First-principles data

Crystal  Symmetry  Case  Functional  Remark  Result
isolated neutral Ba–Pb atom pair  -  lowest electronic state found, relative to the separate atoms  scalar-relativistic Hartree-Fock  not checked against measurements; lacks spin-orbit coupling, which matters here  potential energy of interaction with the atoms 2 Å apart 11.51 eV; potential energy of interaction with the atoms 2.2 Å apart 6.048 eV; potential energy of interaction with the atoms 2.4 Å apart 3.245 eV; potential energy of interaction with the atoms 2.6 Å apart 1.112 eV; potential energy of interaction with the atoms 2.8 Å apart -0.158 eV
amorphous hydrogenated silicon nitride (SiN:H) with 20 atomic percent hydrogen (simulation cell Si44N62H26)  -  reaction Si-H + H2 → Si-H + H2 of one molecule with one Si-H bond, at one 1.49 Å bond picked for a low transition state, with the attacked Si bonded to 1 H and 3 N, and the leaving H to 1 Si  PBE0-D3(BJ) on r2SCAN+rVV10 geometries  not checked against measurements; the glass is a bond-switching model  pre-reaction complex (PRC) formation energy from the free gas molecule and the empty glass host -0.10 eV
acetic acid adsorbed on amorphous Al2O3 with 7.2 F per nm²  -  coverage 0.90 per nm², intact  r2SCAN+rVV10  not checked against measurements; one small patch, and a learned potential made the glass; the surface is metastable, as it has a lower form  Ead (negative values indicate attraction to the surface) -1.86 eV
rhombohedral TiZrPb2O6  R3m, #160  point defect Ga_{Pb}, on the 3a site with 9 O neighbours at a mean 2.77 Å  r2SCAN with HSE06 band edges  the host's gap is unsure; this method missed its lab check  (1+/1-) CTL above the VBM 2.29 eV; (1+/1-) CTL below the CBM 1.59 eV
bilayer of MoSSe (S-Mo-Se from the bottom) on WSe2 sliding from AbA BaB to AbA CbC stacking  -  sites lettered from the bottom, anions in capitals, strained to a common lattice  optB86b-vdW  not checked against measurements  unit-cell parameter 3.260 Å; change in the potential step ΔV = V(vacuum above) − V(vacuum below) -18.9 mV; out-of-plane 2D switchable polarisation (magnitude of ΔPz/2) 0.083 pC/m
hafnon (HfSiO4)  -  point defect P_{Si}, net spin 1 μB at charge -4 and 0 μB at charge -5  HSE06  it has rearranged away from the named sites; one charge is never the lowest (negative U); an unsure charge correction; one vibration describes it poorly; such values missed their lab check  Huang–Rhys factor for lattice relaxation after the charge-state change -5 → -4, evaluated in charge state -4 34; ħΩ (charge -4, -4/-5 configuration coordinate) 53 meV; Huang–Rhys factor for lattice relaxation after the charge-state change -4 → -5, evaluated in charge state -5 55; ħΩ (charge -5, -4/-5 configuration coordinate) 29 meV; emission linewidth at 0 K for hole capture by the -5 charge state 0.49 eV
orthorhombic Rh5Ge3  Pbam, #55  r2SCAN structure, axes c < a < b  PBEsol  -  average Fermi velocity 2.44 ×10⁵ m/s
cubic CoSi2  Fm-3m, #225  fluorite-type structure, in uniaxial strain normal to (111), lateral lattice held  r2SCAN  not checked against measurements; approximate; only a few wavevectors were tested  critical true stress σc (phonon instability occurs first) 35.5 GPa; tensile ε_eng at instability onset 24.6 %
w-AlN:La with La at 33.3% of cation sites  -  (0001) film at +1% biaxial strain, one quasi-random Al32La16N48 cell  r2SCAN  not checked against measurements  a lattice parameter 3.420 Å; c-axis lattice constant 5.365 Å
the reaction SiCl* → Cl* + Si* on Si-terminated Mo3Si(110)  -  -  harmonic transition-state theory on optB88-vdW//rev-vdW-DF2  the same calculation in rev-vdW-DF2 missed its lab check on barriers  log10(k1/s⁻¹), forward step, T = 200 °C 9.6; log10(k1/s⁻¹), forward step, T = 300 °C 10.1; log10(k1/s⁻¹), forward step, T = 400 °C 10.5; log10 of the reverse rate constant in s⁻¹ at 300 °C, per site at unit coverages 9.4
gas-phase dissociation Zr(CH2tBu)Cl3⁺ (rearranged) → ZrCl3⁺ + CH2tBu  -  -  ωB97M-V//ωB97X-D3(BJ)  not checked against measurements  ΔE_diss(0 K) 2.09 eV
a-SiO2 with a free-OH surface coverage of 1.4 groups/nm²  -  etch step (*O)2SiF2 + HCl(g) → (*O)SiClF2 + *OH (HCl breaking the Si-O back bond; once the site has reacted with 1 HF), at the Si that starts bonded to F at 1.58, F at 1.58, O at 1.59 and O at 1.60 Å, whose 1.60 Å bond breaks, 1.45 nm² cell  r2SCAN+rVV10  one patch of a glass that a learned potential made; one site of one small amorphous model; the surface is metastable, as it has a lower form  HOMO level of the slab before the etch step (E_vac = 0) -8.13 eV; vacuum-referenced lowest unoccupied eigenvalue of the slab prior to the step -2.26 eV; change in surface-normal dipole per cell at the TS vs. the pre-reaction surface (outward positive) 0.04 e Å
rutile TiO2 with 2 Zn for Ti and 4 Ta for Ti in 12 formula units  -  lowest arrangement found, stress-free, space group Cmm2, the ideal rutile cell's axes a ≤ b  PBEsol on r2SCAN+rVV10 geometries  this method missed its lab check  ε∞ along a 6.34; high-frequency relative permittivity ε∞ in the b direction 6.34; electronic (ion-clamped) permittivity along c 6.68
CH3CH2OH* → CH3CH2O* + H* on Mo(110) precovered with 10.7 F/nm²  -  1.12 nm² cell  rev-vdW-DF2  this method missed its lab check on clean surfaces' barriers; the layer has a lower arrangement that the search missed; the barrier may be too high, as the path starts above the reactants' lowest state; any barrier to entering the layer is left out  apparent activation energy relative to the gas-phase reactant -0.45 eV
Si4O5N2/Si(001)  -  Si dangling bond (backed by three Si, a model of the Pb1 centre) with added Cl near the interface, 1.1 Å into the Si from interface 2  r2SCAN  one site in one model; shallow levels aren't counted; a lower structure may be missing  stable charge q for EV ≤ EF ≤ EC of Si 0.00 e
P42/nmc HfO2 containing 12.5 cation% Gd, 6.25 cation% Ce and compensating vacancies on 3.12% of O sites  -  stress-free, one quasi-random Hf26Gd4Ce2O62 cell  r2SCAN+rVV10  this method missed its lab check; the tetragonal cell is distorted, and is tetragonal only on average  mean static k value at fixed strain 28.0; lowest eigenvalue of the clamped static dielectric tensor 26.4; intermediate principal clamped static permittivity ε^S 27.7; highest principal component of the static clamped-strain permittivity 30.0
isolated neutral Sr–Hg atom pair  -  lowest electronic state found, relative to the separate atoms  scalar-relativistic ωB97M-V  not checked against measurements  potential energy of interaction with the atoms 2.4 Å apart 2.461 eV; potential energy of interaction with the atoms 2.6 Å apart 1.338 eV; potential energy of interaction with the atoms 2.8 Å apart 0.694 eV; potential energy of interaction with the atoms 3 Å apart 0.329 eV; potential energy of interaction with the atoms 3.25 Å apart 0.093 eV; potential energy of interaction with the atoms 3.5 Å apart -0.015 eV
lone titanium (Ti) atom on free-standing monolayer h-BN with a six-atom vacancy (one ring) singly H-terminated at each of 6 rim atoms  -  -  r2SCAN+rVV10  this method missed its lab check  Eb at the lowest-energy site, relative to the free atom (positive = bound) 0.90 eV; energy at the most stable site relative to bulk Ti 3.98 eV; ΔE_min (ref. adatom on pristine sheet) -0.06 eV
bimolecular oxidative-addition reaction between RhCl(CO)(g) and H2(g) producing RhH2Cl(CO)(g)  -  -  PBE0-D3(BJ)//ωB97X-D3(BJ)  the same calculation in ωB97M-V missed its lab check on activation energies  activation enthalpy at 298 K relative to the separated reactants on the triplet surface 107.0 kJ/mol
vitreous ZrO2  -  one Ar atom  transition-state theory on r2SCAN+rVV10  not checked against measurements; a learned potential made the glass; uncertain by an order of magnitude or more; a real film may be far more permeable; in some cells a lower path may be missing, or what the saddle joins is unconfirmed, or the barrier is only a lower bound for its path  log10 permeability in mol/(m s Pa) at 25 °C (dilute-gas limit, median of 5 cells) -104.1; log10 permeability in mol/(m s Pa) at 200 °C (dilute-gas limit, median of 5 cells) -71.0; log10 permeability in mol/(m s Pa) at 400 °C (dilute-gas limit, median of 5 cells) -54.2
amorphous TiO2 with 4.1 OH per nm²  -  HfCl4 adsorbed on a full inhibitor layer of pyridine (bound by pyridine + H* → C5H6N*; 1.4 per nm²), less one molecule per cell,, 1.46 nm² cell  ωB97M-V//r2SCAN+rVV10  not checked against measurements; one patch of a glass that a learned potential made  molecular adsorption energy (negative if bound) -2.53 eV
gas-phase reaction MoCp2H2 + NH3 → MoCpH2(NH2) + CpH  -  -  r2SCAN-D4//PBE0-D3(BJ)  not checked against measurements; the saddle lies below the separated products; the barrier from the reactants' complex may be much higher  ΔH‡ (298 K), one step, relative to separated reactants 172.9 kJ/mol
atomic F on the Al-terminated γ-TiAl(110) surface  -  indices of the four-atom cell, 1.5 F atoms/nm², most stable site  rev-vdW-DF2  -  signed vertical distance of F above the clean slab's top atoms 1.28 Å; r(F–nearest Al) 1.90 Å; partial charge on F from Bader analysis -0.98 e
amorphous indium gallium zinc oxide with an atomic ratio of In:Ga:Zn = 2:1:1  -  O atom (bonded to 2 In and 1 Ga; to 3 In and 1 Ga without the defect; 3.72 Å from the defect) at an O vacancy (charge +2; the missing O was bonded to 3 In and 1 Zn; nearest metals Zn at 2.1 Å, In at 2.2 Å, In at 2.8 Å, In at 2.9 Å and Ga at 3.1 Å)  LAK on r2SCAN geometries  such values missed their lab check; a learned potential made the glass; includes a lasting rearrangement of the glass  ¹⁷O quadrupole coupling constant (C_Q) 3.76 MHz
low-density a-InGaZnO4 model with ρ = 5.53 g·cm⁻³  -  Zn atom (bonded to 4 O at 1.88 to 2.03 Å), defect-free, quenched sample 2  LAK on r2SCAN geometries  such values missed their lab check; a learned potential made the glass  ⁶⁷Zn quadrupole coupling constant (C_Q) -25.6 MHz
vacancy–substitutional complex V_Se–Nb_W in a freestanding 2H-WSe2 sheet  -  -  rev-vdW-DF2  a carrier spreads over the cell; such values missed their lab check  acceptor ionization energy (0/1-) 0.42 eV; (0/1-) CTL below the CBM 1.18 eV; (0/-1) transition level referenced to vacuum -4.90 eV
monoclinic ZrHfO4  Pc, #7  point defect Y_{Hf}, net spin 2 μB at charge +1 and 1 μB at charge 0, in a metastable form at charge 0  HISS  the same atoms are lower as another defect; the carrier changes its orbital on the way; the host also self-traps holes; from an extrapolated curve; such barriers missed their lab check, and real ones can be far lower  classical hole capture barrier at charge 0 from the configuration coordinate diagram 0.03 eV
polar orthorhombic (Pca21) Hf0.5Zr0.5O2 with La on 6.25% of the cation sites, Y on 6.25% of the cation sites and compensating vacancies on 3.12% of the O sites  -  stress-free, one quasi-random Hf14Zr14La2Y2O62 cell  r2SCAN+rVV10  -  effective coordination number of yttrium 6.7; mean bond length at Y sites 2.287 Å; effective coordination number of oxygen 3.3; mean bond length at O sites 2.147 Å
pristine rhodium (111) substrate  -  surface Rh atom (bonded to 9 Rh, and to Cl and Nb of the adsorbate; 0.2 Å above the adsorbate-free surface's top heavy atom; one of 2 alike) beside intact adsorbed NbCl5, coverage 1.01 per nm²  r2SCAN on r2SCAN+rVV10 geometries  at best metastable, as a reacted form is lower  Rh Bader charge (ground state) -0.01 e; Bader atomic charge q(Rh) in the core-hole final state, hole charge counted -0.12 e
Al(dmap)I2 adsorbed on Al/Ni-terminated NiAl(110)  -  dmap: 1-dimethylamino-2-propoxide  detailed balance with unit sticking on r2SCAN+rVV10//rev-vdW-DF2  the same calculation in rev-vdW-DF2 missed its lab check on binding energies; a bond is so stretched that an adsorbate may be little more than its pieces; some starts fell apart, so it may be short-lived  lg(k_des/s⁻¹) at T = 200 °C -1.6; lg(k_des/s⁻¹) at T = 300 °C 1.9; lg(k_des/s⁻¹) at T = 400 °C 4.4
clean Si(111)-2×2 with adatoms  -  band of the rock of SiH3 bonded to Si (4 modes per cell) at the reacting site after the step Si2H6(g) → SiH3* + SiH3* (at an adatom and the nearest rest atom (bare Si and bare Si)), 1.5 nm² cell  PBEsol  the product may have lower forms  harmonic vibrational frequency (intensity-weighted average) 467 cm^-1
elementary step CH3CHCH2* + * → CH3CCH2* + H* on θ-CuAl2(001) with Al termination  -  -  RPBE//rev-vdW-DF2  -  transition-state energy relative to the adsorbed reactant 1.32 eV; apparent activation energy relative to the gas-phase reactant 0.87 eV